Crystal; Space group; Functional; Result
ScCoSi; Pnma; r2SCAN; bulk modulus 147 GPa
La7As2Se6; Fm-3m; r2SCAN; formation energy -2.19 eV atom⁻¹